Calculated properties

Formula, Space group, Method, Result
Nb8RhSi2Sb4, I-42m, r2SCAN, unscreened plasma energy of free electrons 2.80 eV; lowest plasmon 19.68 eV; sunlight absorbed by an opaque piece 44 %; daylight through a 10 nm film 22 %; width of hyperbolic range 0.00 eV; mean interband ε2 from 800 to 2500 nm 36
Pd8InP2, "C2/m, No. 12", r2SCAN, interband ε2 (3 eV) 9.5; interband ε2 (5 eV) 6.4
Cu3FeSe4, "P-43m, No. 215", r2SCAN, nearest neighbours (Fe–Se) 2.38 Å; nearest neighbours (Cu–Se) 2.39 Å
RaBe2Si2O7, "Pmn21, No. 31", r2SCAN, mean electron mass 0.41 electron masses